Q: What does harmonic transition-state theory on rev-vdW-DF2 give for the elementary step Si2H6* → SiH3SiH2* + H* on the Ru(10-15) surface precovered by 2.4 Me-amd nm⁻² (1.69 nm² cell, Me-amd: N,N'-dimethylacetamidinate) (remark: this method missed its lab check on clean surfaces' barriers; any barrier to entering the layer is left out)?
A: The log10 of the reaction probability per collision from the gas (300 °C, if the layer doesn't block it) is 0.0.

Task: estimate the harmonic transition-state theory on rev-vdW-DF2 result for the reaction MoH2Cp2* → MoHCp2* + H* on Mo(321) precovered with 1.8 (Cp) per nm² (surface cell area 1.67 nm²) (remark: this method missed its lab check on clean surfaces' barriers; any barrier to entering the layer is left out; may be too fast, as any rise to the separated fragments isn't counted).
Answer: log10 of the reaction probability per collision from the gas (300 °C, if the layer doesn't block it) 0.0

Q: What does harmonic transition-state theory on r2SCAN+rVV10//rev-vdW-DF2 give for the elementary step SiHCl3* → SiHCl2* + Cl* on RuSi(110) (CsCl structure, Ru/Si termination) precovered with 12.3 O nm⁻² (surface cell area 0.97 nm²) (remark: the same calculation in rev-vdW-DF2 missed its lab check on clean surfaces' barriers; the layer has a lower arrangement that the search missed; the barrier may be too high, as the path starts above the reactants' lowest state; the surface itself rearranges; counts from the reactant's rearranged layer; the top may be too high, as its layer is in a higher form than the reactant's; the search may have missed a lower arrangement of the layer; may include a further rebuilding of the surface)?
A: The log10 of the reaction probability per collision from the gas (300 °C, if the layer doesn't block it) is -27.8.

Q: What does harmonic transition-state theory on rev-vdW-DF2 give for the bond-breaking step Ir(CH2CHCH2)3* → Ir(CH2CHCH2)2(CH2CHCH)* + hydrogen adatom on iridium (111) with a preadsorbed CO density of 5.6 nm⁻² (surface cell area 1.61 nm²) (remark: this method missed its lab check on clean surfaces' barriers; the barrier may be too high, as the path starts above the reactants' lowest state; any barrier to entering the layer is left out; may be too fast, as any rise to the separated fragments isn't counted)?
A: The log10 of the reaction probability per collision from the gas (300 °C, if the layer doesn't block it) is -0.4.

Q: What does harmonic transition-state theory on optB88-vdW//rev-vdW-DF2 give for the reaction Ni(dmap)2* → Ni(CH3N(CH3)CH2C(CH3)O)(dmap)* + H* on Ni/Si-terminated NiSi(111) precovered with 3.9 CH3 per nm² (1.54 nm² cell, dmap: 1-dimethylamino-2-propoxide) (remark: the same calculation in rev-vdW-DF2 missed its lab check on clean surfaces' barriers; the barrier may be far too high, as the path may not begin at the reactant's lowest pose; the layer rearranges into a higher form than its reference, and a lower one may exist; may be too fast, as any rise to the separated fragments isn't counted)?
A: The log10 of the reaction probability per collision from the gas (300 °C, if the layer doesn't block it) is -6.0.

Task: estimate the harmonic transition-state theory on RPBE//rev-vdW-DF2 result for the reaction Rh(C2H4)2(Cp)* → Rh(cyclo[CCHCHCHCH])(C2H4)2* + H* on Rh(111) precovered with 7.6 CO per nm² (surface cell area 1.57 nm²) (remark: any barrier to entering the layer is left out; may be too fast, as any rise to the separated fragments isn't counted).
Answer: log10 of the reaction probability per collision from the gas (300 °C, if the layer doesn't block it) -15.0

Q: What does harmonic transition-state theory on r2SCAN+rVV10//rev-vdW-DF2 give for the reaction Ni(Me-amd)2* → Ni(CH3NC(CH3)NCH2)(Me-amd)* + H* on Al/Ni-terminated NiAl(110) precovered with 12.2 Al per nm² (1.64 nm² cell, Me-amd: N,N'-dimethylacetamidinate) (remark: the same calculation in rev-vdW-DF2 missed its lab check on clean surfaces' barriers; the surface itself rearranges; may be too fast, as any rise to the separated fragments isn't counted)?
A: The log10 of the reaction probability per collision from the gas (300 °C) is 0.0.

Q: What does harmonic transition-state theory on optB88-vdW//rev-vdW-DF2 give for the reaction MoH2Cp2* → MoH2(cyclo[CCHCHCHCH])(Cp)* + H* on Si-terminated tetragonal MoSi2(112) precovered with 6.1 Cl per nm² (surface cell area 1.65 nm²) (remark: the same calculation in rev-vdW-DF2 missed its lab check on clean surfaces' barriers; the surface itself rearranges; the layer rearranges into a higher form than its reference, and a lower one may exist; the search may have missed a lower arrangement of the layer; may include a further rebuilding of the surface; may be too fast, as any rise to the separated fragments isn't counted)?
A: The log10 of the reaction probability per collision from the gas (300 °C, if the layer doesn't block it) is -11.5.

Task: estimate the harmonic transition-state theory on RPBE//rev-vdW-DF2 result for the reaction Pt(CH3)3(Cp)* → Pt(cyclo[CCHCHCHCH])(CH3)3* + H* on Si-terminated PtSi(011) (axes b < a < c) precovered with 2.5 H per nm² (surface cell area 1.58 nm²) (remark: any barrier to entering the layer is left out; may be too fast, as any rise to the separated fragments isn't counted).
Answer: log10 of the reaction probability per collision from the gas (300 °C, if the layer doesn't block it) -14.4

Task: estimate the harmonic transition-state theory on RPBE//rev-vdW-DF2 result for O transfer to the surface (WOF4* → WF4* + O*) on the Si-terminated (112) slab of tetragonal WSi2 with a preadsorbed I layer of 5.6 atoms nm⁻² (surface cell area 1.24 nm²) (remark: the layer has a lower arrangement that the search missed; the surface itself rearranges; the layer rearranges into a higher form than its reference, and a lower one may exist; may include a further rebuilding of the surface; DFT didn't follow the whole path; may be too fast, as any rise to the separated fragments isn't counted).
Answer: log10 of the reaction probability per collision from the gas (300 °C, if the layer doesn't block it) -41.0

Q: What does harmonic transition-state theory on RPBE//rev-vdW-DF2 give for the reaction Al(CH3)2Cl* → Al(CH3)2* + Cl* on Al-terminated Al3Ta(110) precovered with 3.6 N(CH3)2 per nm² (1.4 nm² cell) (remark: the layer rearranges into a higher form than its reference, and a lower one may exist; may be too fast, as any rise to the separated fragments isn't counted)?
A: The log10 of the reaction probability per collision from the gas (300 °C, if the layer doesn't block it) is -20.0.

Q: What does harmonic transition-state theory on r2SCAN+rVV10//rev-vdW-DF2 give for the reaction TiCpCl3* → TiCpCl2* + Cl* on Al-terminated Al3Ti(110) precovered with 7.1 CH3 per nm² (1.4 nm² cell) (remark: the same calculation in rev-vdW-DF2 missed its lab check on clean surfaces' barriers; the layer has a lower arrangement that the search missed; the saddle has no imaginary mode on a rigid slab; the program warned about an electronic state; the search may have missed a lower arrangement of the layer; the layer is metastable; may be too fast, as any rise to the separated fragments isn't counted)?
A: The log10 of the reaction probability per collision from the gas (300 °C, if the layer doesn't block it) is -6.9.

Task: estimate the harmonic transition-state theory on optB88-vdW//rev-vdW-DF2 result for the reaction Ti(N(CH3)2)3(Cp)* → Ti(cyclo[CCHCHCHCH])(N(CH3)2)3* + H* on Si-terminated C54-TiSi2(111) precovered with 17.6 Ti per nm² (surface cell area 1.82 nm²) (remark: the same calculation in rev-vdW-DF2 missed its lab check on clean surfaces' barriers; the program warned about an electronic state; may be too fast, as any rise to the separated fragments isn't counted).
Answer: log10 of the reaction probability per collision from the gas (300 °C) 0.0

Task: estimate the harmonic transition-state theory on rev-vdW-DF2 result for H transfer to the surface (Si2H6* → SiH3SiH2* + H*) on the Si-terminated TaSi2(10-12) slab with a preadsorbed I layer of 6.5 atoms nm⁻² (surface cell area 1.53 nm²) (remark: this method missed its lab check on clean surfaces' barriers; the surface itself rearranges; the layer rearranges into a higher form than its reference, and a lower one may exist; the search may have missed a lower arrangement of the layer; any barrier to entering the layer is left out).
Answer: log10 of the reaction probability per collision from the gas (300 °C, if the layer doesn't block it) -11.8